When Zn2(OH)3Cl (space group No. 62) is calculated with r2SCAN+rVV10, the K0 is 64 GPa.

When K4Hg2PoSe (space group R-3m) is calculated with HSE06, the calculated electronic band gap is 2.11 eV.